{"formula": "CdCsInP2(100)", "sg": "#12", "case": "20.5 Å slab", "xc": "TASK", "electron affinity [eV]": 1.82}
{"formula": "ClO2SbSr(100)", "sg": "#63", "case": "5.6 Å slab", "xc": "DFT-HSE06", "electron affinity [eV]": 3.65}
{"formula": "ReTe2", "case": "neutral Te vacancy (site 3 of 4) in a sheet, 36-atom cell", "xc": "DFT-HSE06", "electron affinity [eV]": 3.66}
{"formula": "Br6Cd2Sn", "sg": "#12", "case": "freestanding sheet, 1-layer", "xc": "r2SCAN+D3(BJ)", "electron affinity [eV]": 3.43}
{"formula": "scandium(III) telluride(11-20)", "sg": "#148", "case": "10.6 Å slab", "xc": "DFT-r2SCAN", "electron affinity [eV]": 4.89}
{"formula": "AsCdCs2H(100)", "sg": "#11", "case": "21.7 Å slab", "xc": "DFT-r2SCAN", "electron affinity [eV]": 0.58}
{"formula": "silver sulfide(001)", "sg": "#19", "case": "3.5 Å slab", "expt.": "Ag2S (P21/c): electron affinity 3.66 eV", "xc": "DFT-HSE06", "electron affinity [eV]": 3.72}
{"formula": "Cd6S2Se3Te(10-10)", "sg": "#157", "case": "12.9 Å slab", "xc": "DFT-PBEsol", "electron affinity [eV]": 4.36}
{"formula": "N2SrTi(100)", "sg": "#129", "case": "13.5 Å slab", "xc": "HSE12+SOC", "electron affinity [eV]": 1.38}
{"formula": "Ga2MgTe4(101)", "sg": "#121", "case": "21.4 Å slab", "xc": "optB86b-vdW", "electron affinity [eV]": 4.59}
{"formula": "MoS3SeW", "sg": "#6", "case": "freestanding sheet, N = 2 layers", "xc": "DFT (LDA)", "remark": "doubtful", "electron affinity [eV]": 4.67}
{"formula": "CsSSe2V(010)", "sg": "#2", "case": "6.6 Å slab", "xc": "DFT-PBEsol", "electron affinity [eV]": 3.73}